Formula	Case	Functional	Remark	Result
Ti-terminated C49 TiSi2(010) / 7 atomic planes of Ta-terminated rock-salt TaN(111) / Ti-terminated C49 TiSi2(010) junction	layers named in order from the bottom, domain matching 8:12:8 in surface cells, strain within 2.9%, close-packed rows offset in azimuth by 11° then 11° relative to the preceding layer	DFT-r2SCAN	this method missed its lab check; an idealized interface	Wad (TaN/upper TiSi2) 4.08 J m⁻²
Al-terminated θ-CuAl2(110) / 7 atomic planes of N-terminated rock-salt TaN(111) / Al-terminated θ-CuAl2(110) junction	layers named in order from the bottom, domain matching 3:7:3 in surface cells, strain within 2.1%, close-packed rows offset in azimuth by 17° then 17° relative to the preceding layer	DFT-r2SCAN	this method missed its lab check; an idealized interface; a layer is distorted or partly rebuilt; counted to the lower form of the bare face	work of adhesion at the bottom CuAl2/TaN interface 0.91 J m⁻²; Wad (TaN/upper CuAl2) 0.95 J m⁻²